crystal	symmetry	system	functional	remark	directional harmonic mean hole mass ⟨1/mh*⟩⁻¹ [m_0]
ordered In0.25Ga0.75N	#6	-	SCAN	-	0.373
Sr2SnZrO6	#87	-	PBEsol	doubtful	2.318
Al3B5N8	#38	external pressure of 2 GPa	PBEsol+D3(BJ)	doubtful	1.125
Hf2ZrTiO8	#8	external pressure of 2 GPa	PBEsol	-	2.790
MgPbO2	#99	-	LDA	-	1.302
WMoS3Se	#156	-	PBE+D3(BJ)	-	0.733
ordered Ge0.5Si0.5O2	#51	-	r2SCAN	doubtful	2.007
Zn2As2O7	#12	-2% biaxial strain parallel to (010)	PBEsol	doubtful	1.876